Calculated properties

Crystal & Space group & Case & Functional & Density of states N(E) averaged over approximately E$_F$ ± 0.2 eV [states/eV per atom] & ⟨v$_F$⟩ [10⁵ m/s] & Drude plasma energy ħω_p averaged over directions [eV] & Orientation-averaged ρλ product [10⁻¹⁶ Ω m²] & E(ε) − E(0) [meV per atom] & τ [GPa] \\
\hline
rock-salt ZrC & Fm-3m & +2.25% shear strain between [110] and [001] & GGA-PBEsol & 0.154 & 5.416 & 3.193 & 31.34 & 3.191 & 3.529 \\